## shorted MFM stack of RuAl(110)/o-Hf0.5Zr0.5O2(001) (Pca21)/RuAl(110), 8 cation planes thick, ordered alloy, CsCl-type RuAl strained to fit the film, abrupt single-domain model, polarization counted from cubic fluorite, with 1/2 F added for each outermost cation at its top interface, at the top electrode
r2SCAN+rVV10 results
remark: this method missed its lab check; includes any change in the interface's bonding
change in the electron barrier on polarization switching (pointing away from the electrode minus toward it): -0.65 eV
effective screening length: -0.049 Å

## a shorted capacitor of polar (Pca21) Hf0.5Zr0.5O2 (001) between N-ended TiN(111) electrodes, 8 cation planes thick, ordered alloy, rock-salt TiN strained to fit the film, abrupt single-domain model, polarization counted from cubic fluorite, with 1/2 H added for each outermost cation at its top interface, at the bottom electrode
LDA on r2SCAN+rVV10 geometries results
remark: the same calculation in r2SCAN+rVV10 missed its lab check; an electrode reconstructed; includes any change in the interface's bonding
change in the electron barrier on polarization switching (pointing away from the electrode minus toward it): -1.58 eV

## polar orthorhombic Hf0.5Zr0.5O2(111) thin film (space group Pca2_1) with platinum (111) top and bottom electrodes shorted together, 6 cation planes thick, ordered alloy, fcc Pt strained to fit the film, abrupt single-domain model, polarization counted from cubic fluorite, with 1/2 N added for each outermost cation at its top interface, at the top electrode
PBEsol on r2SCAN+rVV10 geometries results
remark: the same calculation in r2SCAN+rVV10 missed its lab check; an electrode reconstructed; includes any change in the interface's bonding
change in the electron barrier on polarization switching (pointing away from the electrode minus toward it): 0.69 eV

## a shorted capacitor of polar (Pca21) HfO2 (111) between Pd(111) electrodes, 6 cation planes thick, fcc Pd strained to fit the film, abrupt single-domain model, polarization counted from cubic fluorite
spin-polarized r2SCAN+rVV10 on geometries relaxed without spin results
remark: the same calculation in r2SCAN+rVV10 missed its lab check; includes any change in the interface's bonding
change in the electron barrier on polarization switching (pointing away from the electrode minus toward it): 0.17 eV

## parallel-plate capacitor of wurtzite-type Al0.67Sc0.33N(0001) with both Mo(110) plates grounded, 8 cation planes thick, ordered alloy with zigzag chains of the rarer cation, bcc Mo strained to fit the film, abrupt single-domain model, with Nb in place of the metal of the electrode's first plane at its top interface, at the top electrode
PBEsol on r2SCAN+rVV10 geometries results
remark: the same calculation in r2SCAN+rVV10 missed its lab check; includes any change in the interface's bonding
change in the electron barrier on polarization switching (pointing away from the electrode minus toward it): -0.60 eV

## ferroelectric o-phase (Pca21) Hf0.5Zr0.5O2 (001) layer between two grounded W (110) contacts, 8 cation planes thick, ordered alloy, bcc W strained to fit the film, abrupt single-domain model, polarization counted from cubic fluorite, with Ta in place of the metal of the electrode's first plane at its top interface, at the bottom electrode
RPBE on r2SCAN+rVV10 geometries results
remark: the same calculation in r2SCAN+rVV10 missed its lab check; includes any change in the interface's bonding
change in the electron barrier on polarization switching (pointing away from the electrode minus toward it): -0.48 eV